Calculated properties

α-cristobalite SiO2(101) surface with 4.9 single silanol groups per nm², band of the scissor of OH2 bonded to Mg (one mode per cell) at the reacting site before the step Mg-O-H* + HfCl4 → Mg-O-HfCl3* + HCl (earlier: MgCp2 binds at O-H and loses Cp as CpH, then H2O replaces the grafted group's Cp with OH, releasing CpH), 1.6 nm² cell / GGA-PBEsol (remark: not checked against measurements; other bonds also changed, which the equation doesn't show) / per-cell infrared absorption intensity for light polarized normal to the surface: 10 km/mol
hydroxyl-covered monoclinic HfO2(-111) with OH densities of 2.3 nm⁻² (terminal) and 2.3 nm⁻² (bridging), C atom (bonded to 3 H and C; one of 8 alike) of intact adsorbed Ti(OiPr)4, coverage 0.57 per nm² / r2SCAN ΔSCF on r2SCAN+rVV10 geometries (remark: not checked against measurements) / core-level C 1s binding-energy shift (relative to C bonded to 3 H and C in gaseous Ti(OiPr)4): -0.44 eV / initial-state part of the C 1s shift (relative to C bonded to 3 H and C in gaseous Ti(OiPr)4): 0.47 eV / final-state (screening) part of the C 1s shift (relative to C bonded to 3 H and C in gaseous Ti(OiPr)4): -0.91 eV
cubic copper (Fm-3m), Co_Cu + C_i defect complex, 108-site supercell / PBEsol on rescaled r2SCAN geometries (remark: not checked against measurements; the functionals find different magnetic states) / E_bind for the most energetically favourable geometry found (positive if bound): 1.001 eV
short-circuited TaN(111)/Pca2_1-Hf0.5Zr0.5O2(001)/TaN(111) heterostructure with each electrode terminated by its Ta plane, 8 cation planes thick, ordered alloy, rock-salt TaN strained to fit the film, abrupt single-domain model, polarization counted from cubic fluorite, with 1/2 H added for each outermost cation at its top interface / RPBE on r2SCAN+rVV10 geometries (remark: not checked against measurements; an electrode reconstructed; such voltages were far off in lab checks, mostly with the wrong sign) / built-in bias from the top-minus-bottom electron barrier difference at zero electric displacement: -0.40 V
thermal ALD of CuAl on Al/Cu-terminated η2-CuAl(001) (axes b < c < a) from [CuI]3, then Al(N(CH3)2)3, then H2, doses: 10 Pa for 2 s then 100 Pa for 10 s then 100 Pa for 10 s, with 5 s purges / a mean-field microkinetic model on RPBE//rev-vdW-DF2 (worse than guessing on published processes) (remark: this model missed its lab check; growth may be false or begin too cold, as the functionals may put it too far downhill; growth from the precursor alone may be false; growth; the amount may depend on the film's assumed reach; the co-reactant alone keeps depositing its own metal) / net growth per cycle of aluminum at a deposition temperature of 100 °C: 17 atoms/nm² / net growth per cycle of copper at a deposition temperature of 100 °C: 17 atoms/nm²
La-doped HfO2/SiO2 on Si(001), O atom (bonded to 1 B at 1.35 Å and 1 Si at 1.67 Å with an angle of 136°; bonded to the added B; 0.3 Å into the Si from the Si/SiO2 interface at the channel's lower face) at a Si dangling bond (backed by two Si and one O) with B in place of the Si (charge 0; 1.0 Å into the Si from the Si/SiO2 interface at the channel's lower face) in a stack / r2SCAN ΔSCF on HSE06 geometries (remark: atoms' shifts narrowly missed their lab check; one small model of the interface) / O 1s binding energy shift with respect to the same atom without the defect: 0.42 eV
reaction Ti(N(CH3)2)2Cl2* + Si* → Ti(N(CH3)2)2Cl* + SiCl* on Si/Ti-terminated C54-TiSi2(131) (axes a < b < c) / optB88-vdW//rev-vdW-DF2 (remark: the same calculation in rev-vdW-DF2 missed its lab check; the saddle has no imaginary mode on a rigid slab; the barrier may be too low, as DFT didn't follow the whole path) / transition-state energy relative to the separately adsorbed reactants: 1.33 eV
monoclinic zirconium dioxide, complex of zirconium-site silicon and zirconium-site calcium (SiZr–CaZr), charge -1, spin 1/2, about C1 symmetry, nucleus: O with 1 Si at 1.69 Å, 1 Zr at 2.16 Å and 1 Ca at 2.61 Å, 2.13 Å from the atom with the most spin / HSE (remark: this charge is never the stable one) / ¹⁷O principal hyperfine coupling constant (smallest in magnitude): -20.1 MHz / ¹⁷O principal hyperfine coupling constant (middle by magnitude): -20.9 MHz / principal component of A(¹⁷O) with the largest absolute value: -178 MHz / A_iso^core(¹⁷O): 44.5 MHz
PtAl2 (Fm-3m), Sc migration by the vacancy mechanism, on Al's site, paired with a vacancy of Al, rich limits set by the pure elements or spontaneous vacancies, ignoring other compounds / RPBE on r2SCAN geometries (remark: the same calculation in r2SCAN missed its lab check; diffusion in real samples may be far faster) / activation energy of diffusion with equilibrium vacancies, Pt-rich: 1.52 eV / activation energy of diffusion with equilibrium vacancies, Al-rich: 2.84 eV
HCOOH* → HCOO* + H* on Ru(0001) already carrying 5.9 × 10¹⁴ CO/cm², 1.02 nm² cell / harmonic transition-state theory on optB88-vdW//rev-vdW-DF2 (remark: the same calculation in rev-vdW-DF2 missed its lab check on clean surfaces' barriers) / log10 k_fwd (s⁻¹) at 200 °C: 11.5 / log10 k_fwd (s⁻¹) at 300 °C: 11.8 / log10 k_fwd (s⁻¹) at 400 °C: 12.1 / log10 of the reverse rate coefficient in s⁻¹ per surface site at 300 °C, for unit coverages of the reacting species: 2.9
In-Ga-Zn oxide (amorphous, 5:1:6 metal atomic ratio), O atom (bonded to 1 In and 2 Zn; 3.99 Å from the defect) at interstitial H (charge +1; as a hydroxyl; nearest metals Zn at 2.2 Å, In at 2.5 Å, Zn at 2.5 Å, In at 2.5 Å and In at 2.6 Å) / r²SCAN (remark: not checked against measurements; a learned potential made the glass; without the cell's charged background, about 0.2 eV higher per unit of positive charge; with the core hole its sign may differ) / initial-state oxygen 1s core-electron binding energy minus its mean value in the film without defects: -0.13 eV / initial-state chemical shift of the O 1s XPS binding energy from the same atom's defect-free value: 0.00 eV
a-Ga-Zn-O (cation ratio Ga:Zn = 2:1), O atom (bonded to 2 Ga and 1 Zn; 2.80 Å from the defect) at an O vacancy (charge +2; the missing O was bonded to 2 Ga and 1 Zn; nearest metals Ga at 1.8 Å, Zn at 2.3 Å, Ga at 2.4 Å, Ga at 3.1 Å and Ga at 3.1 Å) / LAK on r2SCAN geometries (remark: such values missed their lab check; a learned potential made the glass) / C_Q (e²qQ/h) of ¹⁷O: 5.94 MHz
cubic cobalt disilicide (Fm-3m), Mg on Si's site near Si on Co's site / GGA-PBEsol (remark: not checked against measurements) / formation energy referenced to Mg substituting for Co: -0.71 eV
a-Ga2O3, Ga atom (with a share of the trapped electrons; neighbours O at 1.81, 1.85 and 2.02 Å; nearest metal Ga at 2.40 Å; 1.7 Å from the defect) at an O vacancy with one H 2.3 Å away (charge -1; as H on metal; the missing O was bonded to 3 Ga; the metals nearest to the vacant site are Ga at 1.0 Å, Ga at 1.7 Å, Ga at 3.0 Å, Ga at 3.5 Å and Ga at 3.6 Å) / r²SCAN (remark: not checked against measurements; a learned potential made the glass; metals trap two of the electrons; includes a lasting rearrangement of the glass; without the cell's charged background, about 0.2 eV higher per unit of positive charge; with the core hole its sign may differ) / initial-state gallium 1s core-electron binding energy minus its mean value in the film without defects: -0.34 eV / initial-state chemical shift of the Ga 1s XPS binding energy from the same atom's defect-free value: -0.20 eV
the gas-phase ligand exchange PtHCl(CO)2 + AlH3 → PtH2(CO)2 + AlH2Cl / r2SCAN-D4//ωB97X-D3(BJ) (remark: not checked against measurements) / reaction enthalpy ΔHr (298 K): -122.1 kJ mol⁻¹
gaseous ReO3, name: rhenium trioxide / binary-encounter-Bethe (BEB) theory on G0W0 levels//ωB97X-D3(BJ) (remark: not checked against measurements) / total electron impact ionisation cross-section at 12 eV: 0.0360 Å² / total electron impact ionisation cross-section at 15 eV: 0.608 Å² / total electron impact ionisation cross-section at 20 eV: 2.44 Å² / total electron impact ionisation cross-section at 30 eV: 5.16 Å² / total electron impact ionisation cross-section at 50 eV: 7.78 Å² / total electron impact ionisation cross-section at 70 eV: 8.66 Å²
a shorted capacitor of polar (Pca21) HfO2 (001) between O-ended IrO2(100) electrodes, 8 cation planes thick, rutile IrO2 strained to fit the film, abrupt single-domain model, polarization counted from cubic fluorite, polarized from bottom to top, with one O moved from the film's outermost layer into the electrode at the top interface, one per 79 Å², neutral cell, planes counted from the interface that the polarization points away from / r2SCAN+rVV10 (remark: not checked against measurements; the electrode is strained by up to 5.1%; the film became distorted at an interface) / layer-projected DOS at the Fermi energy, cation layer 7: 0.0027 per eV per cation / layer-projected DOS at the Fermi energy, cation layer 8: 0.050 per eV per cation
gaseous CoH(cod), name: (1,5-cyclooctadiene)hydridocobalt / ωB97M-V//ωB97X-D3(BJ) (remark: not checked against measurements; a ground state's spin is unsure) / ionisation energy (vertical): 6.63 eV
Rh(MeCp)(chd) adsorbed on Rh(100), chd: 1,3-cyclohexadiene / RPBE//rev-vdW-DF2 (remark: the same calculation in rev-vdW-DF2 missed its lab check; an adsorbed state has a lower form, perhaps behind a barrier) / ΔE_ads (negative for stable adsorption): 0.17 eV / E_form (ref. Rh(s), CH4(g), H2(g)): 14.76 eV
the reaction Ir(C2H4)2(acac)* → Ir(C2H4)2* + acac* on Ir(111) precovered with 5.6 CO per nm², 1.61 nm² cell, acac: acetylacetonate / harmonic transition-state theory on r2SCAN+rVV10//rev-vdW-DF2 (remark: the same calculation in rev-vdW-DF2 missed its lab check on clean surfaces' barriers; DFT didn't follow the whole path; may be too fast, as any rise to the separated fragments isn't counted) / log10 k_fwd (s⁻¹) at 200 °C: 6.2 / log10 k_fwd (s⁻¹) at 300 °C: 7.4 / log10 k_fwd (s⁻¹) at 400 °C: 8.2 / log10 of the reactive sticking coefficient at 300 °C, neglecting site blocking by the layer: 0.0
cubic Al4Sb3As (P-43m), aluminum-site beryllium (BeAl), an ordered alloy, with the pure elements as reservoirs / rev-vdW-DF2 with HSE06 band edges (remark: not checked against measurements) / defect formation energy E^f for a mid-gap Fermi level: 0.62 eV / favored charge state for the Fermi level at the gap center: -1 e
diamond cubic silicon, complex of a substitutional tellurium dopant and a substitutional germanium dopant (TeSi–GeSi), charge 0, atom: Si with 3 Si at 2.34 Å and 1 Te at 2.63 Å, 2.6 Å from the defect / r2SCAN ΔSCF (remark: such values missed their lab check; one k-point can split like atoms by about 0.3 eV; the frozen core may make Si's shifts 10 to 20% too large) / initial-state contribution to the Si 2p core-level shift relative to the perfect crystal: 0.65 eV
orthorhombic dimolybdenum carbide (Pbcn), ζ-Fe2N-type structure, axes a < c < b, in shear on (010) along [001], other stresses relaxed / r²SCAN (remark: past the first instability in r2SCAN) / ρv² of the slowest elastic wave under 21% shear strain: -10.7 GPa
short-circuited RuO2(100)/Pca2_1-Hf0.5Zr0.5O2(001)/RuO2(100) heterostructure with each electrode terminated by its O plane, 8 cation planes thick, ordered alloy, rutile RuO2 strained to fit the film, abrupt single-domain model, polarization counted from cubic fluorite, with 1/2 O added for each outermost cation at its top interface, polarized toward the top interface / spin-polarized r2SCAN+rVV10 on geometries relaxed without spin (remark: not checked against measurements; the reference film became distorted at an interface; includes any change in the interface's reconstruction) / formation energy of the O-rich interface from the stoichiometric one, referenced to O2 at 0 K without correction: -0.53 eV per O added